We ran PBE on the Ti-Mo-Al compound Ti3MoAl2 [P-3m1, no. 164] and found that its bulk elastic modulus is 135 GPa. We ran r2SCAN on the Gd-In compound Gd3In [Pm-3m, no. 221] and found that its bulk elastic modulus is 48 GPa. When Na4OI2 [I4/mmm] is calculated with r2SCAN+rVV10, the bulk elastic modulus is 26 GPa. Measurements on it find a bulk modulus of 52 GPa (tetragonal). We ran r2SCAN on LiScTl [P-6m2] and found that its bulk elastic modulus is 55 GPa. We ran r2SCAN on EuBe2N2 [I4/mcm] and found that its bulk elastic modulus is 119 GPa. When Li2C2O4 [P21/c] is calculated with r2SCAN, the bulk elastic modulus is 52 GPa. When the Mg-Ir compound Mg3Ir [P6_3/mmc, no. 194] is calculated with r2SCAN, the bulk elastic modulus is 83 GPa. When Li3LaSb2 [P-3m1] (no spin) is calculated with r2SCAN+rVV10, the bulk elastic modulus is 45 GPa. When ordered W0.25Mo0.75O2 [P1, no. 1] is calculated with r2SCAN, the bulk elastic modulus is 244 GPa. We ran r2SCAN+rVV10 on PdSi2O6 [C2/m, no. 12] and found that its bulk elastic modulus is 55 GPa. When TiTa2Ge2 [P4/mbm] (no spin) is calculated with r2SCAN, the bulk elastic modulus is 188 GPa. When the thulium silver silicide TmAgSi [P-62m, no. 189] is calculated with r2SCAN, the bulk elastic modulus is 101 GPa.